## Ru2LaSiAs in No. 107
HSE results
N(E) within ~0.2 eV of EF: 0.337 states/eV per atom

## AlBAsSb in No. 25, ε_[001] = +4.5%, uniaxial
GGA-PBEsol results
cell volume per atom: 21 A^3/atom

## BeZn3S4 in Amm2
SevenNet-0 (machine-learned potential) results
cell volume per atom: 19 A^3/atom

## PtNi4 in I4/m, -4.5% uniaxial strain along [110]
N12 results
magnetic moment per atom: 0.5 μB per atom

## HfPdAgSn in F-43m
r²SCAN results
cell volume per atom: 18 A^3/atom

## TiSc2Se4 in No. 65
GGA-PBEsol results
D_calc: 5.094 g/cm3
average nearest-neighbor distance ⟨dNN⟩: 2.628 Å
cell length a: 7.652 Å
unit cell dimension b: 10.47 Å
c-axis lattice parameter: 3.692 Å
mean distance between the titanium site and the 6 closest atoms: 2.628 Å

## Sc3In2AlN6 in P2/m
r²SCAN results
remark: without LO-TO splitting
highest phonon wavenumber at q = 0 (without LO–TO splitting): 660 cm^-1

## CuBa2LiO4 in No. 123
HSEsol results
shear modulus (VRH average): 37.93 GPa
VRH Young's modulus: 100.6 GPa
single-crystal elastic constant C11: 203.3 GPa
single-crystal elastic constant C12: 25.97 GPa
single-crystal elastic constant C13: 56.17 GPa
single-crystal elastic constant C33: 184.3 GPa

## CoIr3 in No. 221, using the Ir3Rh cell parameters
DFT-LDA results
N(E) within ~0.2 eV of EF: 1.558 states/eV per atom
largest local magnetic moment (spin contribution): 0.000 Bohr magnetons

## AgLuFr2Br6 in No. 225
GGA-PBEsol results
single-crystal elastic constant C44: 9.33 GPa
νH: 0.337
polycrystalline longitudinal elastic wave velocity vl: 2.600 km/s
S-wave velocity of the polycrystalline material: 1.289 km/s
Debye temperature ΘD from the average sound velocity: 133.4 K

## Nb2FeBa3O9 in No. 164
r²SCAN results
remark: without LO-TO splitting
highest phonon wavenumber at q = 0 (without LO–TO splitting): 739 cm^-1

## SnZn2Mg2GeO8 in No. 12
MACE-MPA-0+D3(BJ) (machine-learned potential) results
incompressibility: 147 GPa

## BeAl2SiN4 in I-42m
RPA@r²SCAN results
enthalpy of formation: -1.4 eV atom⁻¹

## Ag4CaP2 in No. 65, (001) in-plane biaxial strain of +0.8%
r²SCAN results
lowest ω_opt(Γ) (< 0 if imaginary): 67.32 cm^-1

## BiSrCdAsO6 in No. 146
GGA-PBEsol results
remark: without LO-TO splitting
highest phonon wavenumber at q = 0 (without LO–TO splitting): 661 cm^-1

## HfW in Fd-3m
r²SCAN results
D_calc: 16.59 g/cm3
average nearest-neighbor distance ⟨dNN⟩: 2.866 Å
cell length a: 6.620 Å
mean distance between the hafnium site and the 8 closest atoms: 2.866 Å